Computed values

Crystal	Symmetry	System	Theory	Remark	Result
W2N (ditungsten nitride)	I4_1/amd	point defect Ni_i	PBEsol on r2SCAN geometries	not checked against measurements; the host's order may not be its lowest; a lower, disordered structure isn't counted	heat of solution of Ni from bulk nickel 2.89 eV
NiSi2 (nickel disilicide)	Fm-3m	point defect Ta_Si	r2SCAN	not checked against measurements	Ta impurity formation energy, referenced to bulk Ta and bulk Si 0.81 eV
NbSi2	P6222	Fe on Si's site, rich limits set by the pure elements or spontaneous vacancies, ignoring other compounds	PBEsol on r2SCAN geometries	not checked against measurements	solution energy of Fe under Nb-rich conditions, relative to bulk Fe 0.77 eV; solution energy of Fe under Si-rich conditions, relative to bulk Fe 1.76 eV
TaN	P-6m2	Fe on Ta's site, rich limits set by the pure elements or spontaneous vacancies, ignoring other compounds	optB86b-vdW on r2SCAN geometries	not checked against measurements	solution energy of Fe under Ta-rich conditions, relative to bulk Fe 2.73 eV; solution energy of Fe under N-rich conditions, relative to bulk Fe 0.06 eV
RuSi (ruthenium monosilicide)	Pm-3m	point defect Sn_i	r2SCAN	not checked against measurements; it pushes an atom of Si off its site	heat of solution of Sn from bulk tin 8.49 eV
titanium (Ti)	P63/mmc	K at a substitutional site	PBEsol on r2SCAN geometries	not checked against measurements	heat of solution of K from bulk potassium 4.46 eV
an extra W atom in amorphous Si3N4	-	charge 0, mean over cells' lowest sites	r2SCAN+rVV10 on r2SCAN geometries	not checked against measurements; a learned potential made the glass; the guest binds to a flaw of the glass in some cells; the glass settled further in some cells	insertion energy relative to bulk W 3.17 eV; solution energy referenced to the isolated W atom -5.18 eV
interstitial W in p-OSG (SiCOH), CH3/Si = 2/3	-	charge +2, Fermi level at mid-gap, mean over cells' lowest sites	r2SCAN+rVV10 on r2SCAN geometries	not checked against measurements; the glass is a bond-switching model	insertion energy relative to bulk W 7.55 eV; solution energy referenced to the isolated W atom -0.81 eV
HfB2	P6/mmm	N trapped at a vacancy of B, N next to 2 B, including the vacancy's formation, N taken from NH3 with release of H2, removed B referred to the pure element	r2SCAN+rVV10 on rescaled r2SCAN geometries	not checked against measurements	E_sol (no ZPE) 4.66 eV; energy of solution corrected for zero-point vibrations using r2SCAN frequencies 4.21 eV
Mo3Si (trimolybdenum silicide)	Pm-3n	point defect Hf_Si, rich limits set by the pure elements or spontaneous vacancies, ignoring other compounds	r2SCAN	not checked against measurements	solution energy of Hf under Mo-rich conditions, relative to bulk Hf 0.92 eV; solution energy of Hf under Si-rich conditions, relative to bulk Hf 2.24 eV
Ti2AlC	P63/mmc	interstitial Sb	optB86b-vdW on r2SCAN geometries	not checked against measurements; it pushes an atom of Al off its site	heat of solution of Sb from bulk antimony -0.04 eV
Nb (columbium)	Im-3m	point defect Cr_i	PBEsol on r2SCAN geometries	not checked against measurements	heat of solution of Cr from bulk chromium 3.18 eV
one extra Sn atom in phosphosilicate glass whose P:Si atomic ratio is 1:8	-	charge +3, Fermi level at mid-gap, mean over cells' lowest sites	r2SCAN	not checked against measurements; the glass is a bond-switching model; charge or spin leaves the guest in some cells	insertion energy relative to bulk Sn 6.42 eV; solution energy referenced to the isolated Sn atom 3.29 eV
amorphous Ga2O3	-	one Ne atom, at one cell's lowest site, centred 2.45 Å from the nearest atom of the undisturbed glass, closest contact Ne to O 2.57 Å	r2SCAN on r2SCAN+rVV10 geometries	not checked against measurements; a learned potential made the glass	incorporation energy relative to the isolated gas species (negative if bound) 0.20 eV
Zr (zirconium)	P6_3/mmc	point defect Cd_Zr	PBEsol on r2SCAN geometries	not checked against measurements	heat of solution of Cd from bulk cadmium -0.22 eV
extra Ir atom in amorphous sp²-bonded BN	-	charge +1, Fermi level at mid-gap, mean over cells' lowest sites	HSE06 on r2SCAN geometries	not checked against measurements; the glass is a bond-switching model; the guest binds to a flaw of the glass in some cells; the glass settled further in some cells	solution energy referenced to the isolated Ir atom -3.82 eV
ZrC (zirconium(IV) carbide)	Fm-3m	point defect Li_i	RPBE on r2SCAN geometries	not checked against measurements	heat of solution of Li from bulk lithium 3.26 eV
ZrSi2 (zirconium disilicide)	Cmcm	point defect In_Si, the lowest of the inequivalent sites, rich limits set by the pure elements or spontaneous vacancies, ignoring other compounds	PBEsol on r2SCAN geometries	not checked against measurements	solution energy of In under Zr-rich conditions, relative to bulk In -0.35 eV; solution energy of In under Si-rich conditions, relative to bulk In 0.78 eV
additional cobalt atom in the amorphous As2Se3 matrix	-	charge +1, Fermi level at mid-gap, mean over cells' lowest sites	PBEsol on r2SCAN geometries	not checked against measurements; a learned potential made the glass; the guest binds to a flaw of the glass in some cells; this method may prefer other sites	insertion energy relative to bulk Co 0.09 eV; solution energy referenced to the isolated Co atom -5.73 eV
an extra Ti atom in amorphous AlN	-	charge +3, Fermi level at mid-gap, mean over cells' lowest sites	DD-PBE0 on r2SCAN geometries	not checked against measurements; a learned potential made the glass; charge or spin leaves the guest in some cells	solution energy referenced to the isolated Ti atom -3.97 eV
TiSi (titanium monosilicide)	Pnma	point defect Co_i	r2SCAN	not checked against measurements	heat of solution of Co from bulk cobalt 1.73 eV
RhSi (rhodium monosilicide)	Pnma	P bound to the Si vacancy, P next to 6 Rh and 2 Si, including the vacancy's formation, P taken from P2 gas, removed Si referred to the pure element	PBEsol on rescaled r2SCAN geometries	not checked against measurements	E_sol (no ZPE) -0.89 eV; energy of solution corrected for zero-point vibrations using r2SCAN frequencies -0.86 eV
additional iridium atom in the amorphous AlN matrix	-	charge +3, Fermi level at mid-gap, mean over cells' lowest sites	HSE06 on r2SCAN geometries	not checked against measurements; a learned potential made the glass; charge or spin leaves the guest in some cells	solution energy referenced to the isolated Ir atom -1.68 eV
Ni2Si (dinickel silicide)	Pnma	point defect K_Ni, the lowest of the inequivalent sites	PBEsol on r2SCAN geometries	not checked against measurements	K impurity formation energy, referenced to bulk K and bulk Ni 6.31 eV
a-SiOₓ with x = 1.75 and one extra Ga atom	-	charge +3, Fermi level at mid-gap, mean over cells' lowest sites	PBEsol on r2SCAN geometries	not checked against measurements; the glass is a bond-switching model	insertion energy relative to bulk Ga 6.52 eV; solution energy referenced to the isolated Ga atom 3.46 eV
NbAl3 (niobium trialuminide)	I4/mmm	point defect Si_Nb, rich limits set by the pure elements or spontaneous vacancies, ignoring other compounds	PBEsol on r2SCAN geometries	not checked against measurements	solution energy of Si under Nb-rich conditions, relative to bulk Si 3.75 eV; solution energy of Si under Al-rich conditions, relative to bulk Si 2.05 eV
Ti2CN	I4_1/amd	Cl bound to the N vacancy, Cl next to 6 Ti and 8 C and 4 N, including the vacancy's formation, Cl taken from HCl with release of H2, removed N referred to the pure element	PBEsol on rescaled r2SCAN geometries	not checked against measurements	E_sol (no ZPE) 4.27 eV; energy of solution corrected for zero-point vibrations using r2SCAN frequencies 4.29 eV
additional lanthanum atom in the amorphous WO3 matrix	-	charge +3, Fermi level at mid-gap, mean over cells' lowest sites	HSE06 on r2SCAN geometries	not checked against measurements; a learned potential made the glass; the glass settled further in some cells	solution energy referenced to the isolated La atom -15.75 eV
ZrB2 (zirconium boride)	P6/mmm	point defect Ag_Zr	PBEsol on r2SCAN geometries	not checked against measurements; may not be converged with the cell's size	Ag impurity formation energy, referenced to bulk Ag and bulk Zr 5.94 eV
additional silver atom in the amorphous HfSiO4 matrix	-	charge +1, Fermi level at mid-gap, mean over cells' lowest sites	DD-PBE0 on r2SCAN geometries	not checked against measurements; a learned potential made the glass	solution energy referenced to the isolated Ag atom -2.10 eV
TiC (titanium(IV) carbide)	Fm-3m	point defect Cd_C, rich limits set by the pure elements or spontaneous vacancies, ignoring other compounds	RPBE on r2SCAN geometries	not checked against measurements	solution energy of Cd under Ti-rich conditions, relative to bulk Cd 4.98 eV; solution energy of Cd under C-rich conditions, relative to bulk Cd 5.48 eV
Fe (elemental iron)	Im-3m	Cl at a vacancy trap site, ferromagnetic, Cl next to 14 Fe, including the vacancy's formation, Cl taken from Cl2 gas	RPBE	not checked against measurements	E_sol (no ZPE) 2.65 eV; dissolution energy including zero-point vibrational energy 2.64 eV